Calculations on Ti on Hf's site next to interstitial N in monoclinic HfO2 [P21/c] (charge +3) with r2SCAN yield a net Bader charge of one oxygen atom located 1.8 Å from the centre of the defect of -1.20 e, a net Bader charge of one oxygen atom located 2.0 Å from the centre of the defect of -1.20 e, an O Bader charge Q<sub>B</sub> (single atom, 2.1 Å from defect centre, 3rd highest value among 3 types there) of -1.29 e, a net Bader charge on a single O atom 2.1 Å from the defect centre, 2nd highest in value among 3 inequivalent sites there of -0.88 e, a QTAIM charge on one O atom 2.1 Å away from the defect center (highest of the 3 different values there) of -0.82 e and a net Bader charge of one oxygen atom located 2.3 Å from the centre of the defect of -0.88 e.